HSE06 run on wurtzite GaN (space group P6₃mc), Mn-vacancy pair (Mn_Ga–v_Ga), charge 0, spin 5/2, about Cs symmetry, nucleus: N with 1 Mn at 1.72 Å and 2 Ga at 1.95 Å, 1.72 Å from the atom with the most spin (remark: may be spin-contaminated) finished: ¹⁴N isotropic hyperfine coupling constant = -5.34 MHz, dipolar hyperfine coupling T of ¹⁴N (A∥ = A_iso + 2T) = -2.30 MHz, ¹⁴N NQCC = -1.31 MHz, η = 0.66, atomic spin population (Voronoi partitioning) = -0.341 electrons, net s-electron spin within the atom's projector augmented-wave sphere = -0.014 electrons
HSE06 run on wurtzite AlN, Be-Be pair (Be_Al–Be_Al), charge -1, spin 1/2, about Cs symmetry, nucleus: N with 1 Be at 1.71 Å and 3 Al at 1.88 Å, 3.22 Å from the atom with the most spin finished: ¹⁴N isotropic hyperfine coupling constant = 1.83 MHz, dipolar hyperfine coupling T of ¹⁴N (A∥ = A_iso + 2T) = 1.08 MHz, ¹⁴N NQCC = -0.30 MHz, η = 0.53, atomic spin population (Voronoi partitioning) = 0.018 electrons, net s-electron spin within the atom's projector augmented-wave sphere = 0.001 electrons
DD-PBE0 on HSE06 geometries run on BN (space group F-43m), C on B's site next to Mg on B's site, charge +1, spin 1/2, about Cs symmetry, nucleus: N with 3 B at 1.52 to 1.53 Å and 1 Mg at 1.85 Å, with the most spin finished: ¹⁴N isotropic hyperfine coupling constant = 22.3 MHz, dipolar hyperfine coupling T of ¹⁴N (A∥ = A_iso + 2T) = 24.2 MHz, ¹⁴N NQCC = 1.00 MHz, atomic spin population (Voronoi partitioning) = 0.423 electrons